First-principles data

At the r2SCAN meta-GGA level, NbNiGe (100) (Pnma) (6.2 Å thick film) shows a mean nearest-neighbour distance of 2.418 Å, a vertical distance between the film's topmost and bottommost nuclei of 5.881 Å and a min. internuclear distance of 2.280 Å.

At the HSE06 hybrid DFT level, Ni<sub>4</sub>Au<sub>3</sub>In<sub>2</sub> (C2/m) shows a theoretical energy band gap of 0.00 eV.